DFT results

## MnFeGe (Pmmn), (010) surface, 9.4 Å film
r²SCAN results
average distance from each atom to its closest neighbor: 2.480 Å
extent of the slab's atomic coordinates along the surface normal: 8.065 Å
shortest nearest-neighbor distance: 2.443 Å

## tetragonal WRh3 (1 0 0) surface (I4/mmm), thickness t = 3.8 Å
r²SCAN results
average distance from each atom to its closest neighbor: 2.523 Å
extent of the slab's atomic coordinates along the surface normal: 3.010 Å
shortest nearest-neighbor distance: 2.466 Å

## ZrIn2, film, in (001) orientation,, thickness ≈ 14 Å, Al substituted for the outermost In
GGA-PBEsol results
average distance from each atom to its closest neighbor: 3.002 Å
thickness between the outermost atoms: 11.39 Å
first-neighbor distance from a substitutional site to the film's host atoms: 3.100 Å

## monoclinic SrPdIn4 (1 0 0) surface (P21/m), thickness t = 8.8 Å
r²SCAN results
average distance from each atom to its closest neighbor: 2.860 Å
extent of the slab's atomic coordinates along the surface normal: 7.641 Å
shortest nearest-neighbor distance: 2.680 Å

## Pb3Sn2S2Te3 (Cm), (010) surface, 6.5 Å film
GGA-PBEsol results
average distance from each atom to its closest neighbor: 2.770 Å
extent of the slab's atomic coordinates along the surface normal: 4.510 Å
shortest nearest-neighbor distance: 2.434 Å

## RbCl2F (Cm), (010) surface, 11.5 Å film
r²SCAN results
average distance from each atom to its closest neighbor: 2.235 Å
extent of the slab's atomic coordinates along the surface normal: 10.01 Å
shortest nearest-neighbor distance: 2.007 Å

## rhombohedral Ga2Al2N3P (11-20) surface (R3m), thickness t = 4.9 Å
r²SCAN results
average distance from each atom to its closest neighbor: 1.909 Å
extent of the slab's atomic coordinates along the surface normal: 4.450 Å
shortest nearest-neighbor distance: 1.806 Å

## orthorhombic Zr3AlN (1 1 0) surface (Cmcm), thickness t = 9.6 Å
r²SCAN results
average distance from each atom to its closest neighbor: 2.326 Å
extent of the slab's atomic coordinates along the surface normal: 8.430 Å
shortest nearest-neighbor distance: 2.067 Å